{"compound": "hydroxylated m-HfO2(001) slab with 7.6 bridge-bonded OH per nm² of surface", "system": "surface O atom (bonded to O and 3 Hf; 3.4 Å below the adsorbate-free surface's top heavy atom) beside reacted F2 (split into 2 × F (on Hf)), coverage 0.95 per nm²", "method": "r2SCAN on r2SCAN+rVV10 geometries", "remark": "other products may be lower; less sure, as electrons probably drifted into a level that the hole pulls down", "atoms-in-molecules (AIM) charge on O with the core vacancy present and its charge counted [e]": -0.47}
{"compound": "Te-site-doped ZnTe (F-43m) with 5.6×10²⁰ N atoms per cm³ (3.12% of that sublattice)", "system": "periodic array of neutral dopants, at the undoped r2SCAN+rVV10 lattice, no spin-orbit coupling", "method": "r²SCAN", "remark": "the same calculation in HSE06 missed its lab check", "theoretical host band gap change from the same number of free holes alone (jellium countercharge, no dopant atoms) [eV]": 0.010, "increase in the optical gap ΔEg,opt (undoped host, equal hole density in jellium) [eV]": 0.300, "hole optical mass in the jellium-doped pure host at equal carrier density [mₑ]": 0.525, "bare plasma frequency ωp of the pristine host at equal hole density in a uniform neutralising background [eV]": 1.21}
{"compound": "otherwise Cl-passivated Si(001)-(2 × 1) surface", "system": "reaction F* + H* → HF(g) (recombinative desorption) at the two atoms of one dimer (Si-F and Si-H), 2.36 nm² cell", "method": "transition-state theory on HSE06-D3(BJ)//r2SCAN+rVV10 with a CCSD(T) cluster correction", "remark": "r2SCAN+rVV10 missed its lab check on barriers; the products lie above the transition state; the saddle may be that of another motion", "decimal log of the per-second rate constant for surmounting the reaction barrier at 400 °C": -7.6, "decimal log of the per-second rate constant for surmounting the reaction barrier at 600 °C": -2.5, "decimal log of the per-second rate constant for surmounting the reaction barrier at 800 °C": 0.6, "decimal log of the per-second rate constant for surmounting the reaction barrier at 1000 °C": 2.8}
{"compound": "wurtzite aluminum nitride", "system": "pair made of a Zr dopant on an Al site and a Zr dopant on an Al site, charge -1, spin 1/2, about Cs symmetry, nucleus: Zr with 5 N at 2.10 to 2.79 Å, part of the defect, 2.79 Å from the atom with the most spin", "method": "DD-PBE0 on HSE06 geometries", "remark": "hardly checked against measurements for such a metal; the orbital term is left out, and may be large; the isotropic part lacks core polarization", "Zr-91 spin-dipolar hyperfine constant A_dip (A∥ = A_iso + 2A_dip) [MHz]": -14.2}
{"compound": "monoclinic gallium oxide", "system": "O self-interstitial, net spin 1 μB at charge +1 and 0 μB at charge 0", "method": "HISS", "remark": "such values missed their lab check", "Eem^vert (e⁻ capture, initial q = +1) [eV]": 1.51, "vertical defect-to-conduction-band transition energy, initial charge 0 [eV]": 5.09}
{"compound": "α-cristobalite SiO2(101) with 4.9 single silanols per nm²", "system": "band of the Si-O stretch of O bonded to Hf and Si (mixed with the Hf-O stretch of O bonded to Hf and Si; one mode per cell) at the reacting site before the step O-Hf(OMe)3* + H2S → O-Hf(OMe)2(SH)* + MeOH (earlier: Hf(OMe)4 monomer binds at O-H and loses OMe as MeOH), 1.6 nm² cell", "method": "r2SCAN+rVV10", "average length of the bonds undergoing the stretching vibration [angstrom]": 1.603, "bond-parallel Cartesian force constant k∥ between the two bonded atoms [eV/Å²]": 27.4, "weight of the assigned motion in the band [%]": 52}
{"compound": "aqueous-phase rupture of the Ge–O linkage in Ge(OH)2F-OSiH3, a cluster mimicking the oxide on SiGe, by the OH⁻ anion", "system": "3 further explicit waters, etchant at 1 mol/L, associative path", "method": "ωB97M-V/SMD//B3LYP-D4", "remark": "this method missed its lab check", "electronic energy of TS4 (Ge–O bond cleavage) relative to the separated reactants [kJ mol⁻¹]": -91.1}
{"compound": "uncovered (111) face of aluminum", "system": "surface Al atom (bonded to 9 Al, and to W of the adsorbate; 0.1 Å above the adsorbate-free surface's top heavy atom; one of 3 alike) beside the adsorbed product of the step W(CO)6 → W(CO)5* + CO*, coverage 0.91 per nm²", "method": "RPBE ΔSCF on r2SCAN+rVV10 geometries", "remark": "its lab check passed, but had no case like this; the product may have lower forms", "binding energy of the Al 2p3/2 photoemission line (zero at the Fermi level, calibrated using one measured line) [eV]": 72.81, "Al 2p3/2 BE shift from the substrate signal [eV]": 0.16}
{"compound": "P on Si's site with added H near the interface of Si4O5N2 on Si(001)", "system": "7.7 Å into the Si from interface 1", "method": "HSE06", "remark": "one site in one model; its depth differs with its charge; this method missed its lab check", "Et − Ev (+2/0), Si [eV]": 0.25}
{"compound": "the reaction ZrF4* + H* → ZrF3* + HF* on Si-terminated ZrSi2(021) (axes c < a < b)", "method": "harmonic transition-state theory on optB88-vdW//rev-vdW-DF2", "remark": "the same calculation in rev-vdW-DF2 missed its lab check on barriers; the path's real top is probably higher; only an estimate, as no saddle converged", "common logarithm of the rate constant of the forward reaction in s⁻¹ per site, at 200 °C and unit coverages": -7.8, "common logarithm of the rate constant of the forward reaction in s⁻¹ per site, at 300 °C and unit coverages": -3.8, "common logarithm of the rate constant of the forward reaction in s⁻¹ per site, at 400 °C and unit coverages": -1.0, "log10 of the reverse rate constant in s⁻¹ at 300 °C, per site at unit coverages": 8.7}
{"compound": "amorphous Si2N2O terminated with 1.7 NH2, 3.4 OH and 3.4 NH groups per nm²", "system": "etch step (*O)Si(OH)3 + H2O(g) → *OH + Si(OH)4(g) (H2O breaking the last Si-O back bond, with a neighbouring group of the surface as the proton's relay; once the site has reacted with 2 H2O), at the Si that starts bonded to O at 1.62, O at 1.63, O at 1.63 and O at 1.68 Å, whose 1.68 Å bond breaks, 1.18 nm² cell", "method": "RPBE//r2SCAN+rVV10", "remark": "not checked against measurements; one patch of a glass that a learned potential made; one site of one small amorphous model; the surface is metastable, as it has a lower form", "reactant adsorption energy (negative if bound) [eV]": -0.41}
{"compound": "Ti2AlC", "space_group": "P63/mmc", "system": "added Sb atom, having taken the site of one Al, which it pushed off", "method": "r²SCAN", "atomic magnetic moment of antimony [μB]": 0, "relaxation volume [Å³]": 14.1, "nearest Sb–Ti separation [angstrom]": 2.88, "nearest Sb–Al separation [angstrom]": 3.14}
{"compound": "*HCOOH → *COOH + *H on CH2CHCHCH2*-precovered Mo(110), 1.8 CH2CHCHCH2* nm⁻²", "system": "1.12 nm² cell", "method": "RPBE//rev-vdW-DF2", "remark": "the layer has a lower arrangement that the search missed; the barrier may be too high, as the path starts above the reactants' lowest state", "energy barrier for the surface reaction from the adsorbed initial state [eV]": 0.19, "reverse barrier referenced to the products adsorbed separately [eV]": 0.86, "difference in gas-referenced transition-state energy between the covered and clean surfaces (covered − clean) [eV]": 0.04}
{"compound": "CdSe (cadmium selenide)", "space_group": "F-43m", "system": "in tension along [111], other stresses relaxed", "method": "PBEsol", "Cauchy stress at 1% tensile strain [GPa]": 0.60, "Cauchy stress at 2.5% tensile strain [GPa]": 1.52, "Cauchy stress at 5% tensile strain [GPa]": 3.10, "Cauchy stress at 7.5% tensile strain [GPa]": 4.70, "Cauchy stress at 10% tensile strain [GPa]": 6.24, "Cauchy stress at 12.5% tensile strain [GPa]": 7.61}
{"compound": "free-standing (100)-cut membrane of rutile-structured SnO2 (P42/mnm) comprising 6 cationic layers", "system": "2×1 cell, with 1 × (3 O replaced by 2 N) on each face per 30 Å² cell", "method": "r2SCAN on r2SCAN+rVV10 geometries", "remark": "not checked against measurements", "surface energy (mean of both faces, relative to the crystal and free NH3 and H2O at 0 K) [J/m²]": 3.60, "excess energy over bulk rutile (P42/mnm) and free NH3 and H2O at 0 K [meV per cation]": 1139.8, "reaction energy per 3 O replaced by 2 N in the bare film, consuming NH3 and releasing H2O (negative if favorable) [eV]": 4.083, "absolute vacuum-level difference between the two surfaces [eV]": 0.00}
{"compound": "bare rutile GeO2(110)", "system": "ordered monolayer of the amine C4H11N (R-NH2 → RNH2*, R = butyl)", "method": "optB88-vdW on rev-vdW-DF2 geometries", "remark": "not checked against measurements; sensitive to the slab's thickness; a small difference, which magnifies errors", "reaction energy per additional molecule as coverage goes from 2.80 to 3.74 nm⁻² (negative if favourable) [eV]": -1.1}